Simulation summary

bare anatase TiO2(101), F atom (bonded to Si, and to Ti of the surface; one of 2 alike) of intact adsorbed SiF4, coverage 0.86 per nm²
functional: HSE06 ΔSCF on r²SCAN+rVV10 geometries
remark: not checked against measurements; at best metastable, as a reacted form is lower
F 1s core-electron binding energy shift (ΔCEBE) relative to F bound to Si in an isolated SiF4 molecule: -3.19 eV

monoclinic HfO2(-111) fluorinated to 18.3 F atoms/nm², F atom (bonded to C; F-C 1.31 Å; one of 4 alike) of intact adsorbed hexafluorobutadiene, at a coverage of 0.76/nm²
functional: r²SCAN ΔSCF on r²SCAN+rVV10 geometries
remark: not checked against measurements; the surface is metastable, as it has a lower form
F 1s BE shift from gas-phase C4F6 F bonded to C with a 1.31 Å F–C bond: -0.55 eV
initial-state part of the F 1s shift (relative to F bonded to C in gaseous C4F6, F-C 1.31 Å): 0.36 eV
final-state (screening) part of the F 1s shift (relative to F bonded to C in gaseous C4F6, F-C 1.31 Å): -0.91 eV